Calculated properties

According to r²SCAN with HSE06 band edges, the P(In) defect in ordered In0.75Ga0.25P (P-43m, no. 215) has a (+2/+1) charge transition level above the VBM of 0.95 eV, a (+2/+1) charge transition level below the CBM of 0.62 eV, a (+1/0) charge transition level above the VBM of 1.17 eV and a (+1/0) charge transition level below the CBM of 0.40 eV.
At the HSE06 hybrid DFT level, the P(i) defect in ferroelectric LiTaO3 shows a (+5/+3) charge transition level above the VBM of 2.85 eV and a (+5/+3) charge transition level below the CBM of 2.55 eV.
At the DD-RSH-CAM level, interstitial Nb in Bi7Nb3O18 (P1) shows a (+5/+1) charge transition level above the VBM of 3.33 eV and a (+5/+1) charge transition level below the CBM of 0.51 eV.
According to r2SCAN meta-GGA, a nearest-neighbor Zn(Si)–Zn(Si) pair in diamond cubic Si has a (0/−1) charge transition level above the VBM of 0.20 eV and a (−1/−2) charge transition level above the VBM of 0.47 eV.